{"compound": "AsAt3", "space_group": "R-3", "method": "PET-MAD-S 1.6+D3(BJ) (machine-learned potential)", "C44 [GPa]": 6.23, "Poisson's ratio νH in the Hill approximation": 0.229}
{"compound": "Ba2CN2F2", "space_group": "P-3m1", "method": "PET-MAD-S 1.6 (machine-learned potential)", "shear modulus (VRH average) [GPa]": 11.37, "Hill Young's modulus EH [GPa]": 31.92, "C11 [GPa]": 85.15, "C12 [GPa]": 36.67, "C13 [GPa]": 41.33, "C33 [GPa]": 90.86}